1. Cl5 Mo1 S1 Tl2 (space group I4mm, #107): HSE06 calculated least direct gap 2.11 eV
2. Mg5 Ni2 Y4 (space group P2/m, #10): r2SCAN mean Bader charge (Y) 1.30 e, mean Bader charge (Mg) -0.06 e, mean Bader charge (Ni) -2.44 e
3. As3 Ba1 Cu2 Zn2 (space group Cmcm, #63): r2SCAN mean Bader basin volume (Ba) 25.9 Å³, mean Bader basin volume (Cu) 14.5 Å³, mean Bader basin volume (Zn) 14.6 Å³, mean Bader basin volume (As) 24.9 Å³
4. Fe1 Zn2 (space group Cmcm, #63): r2SCAN site moments (Fe) 2.72 μB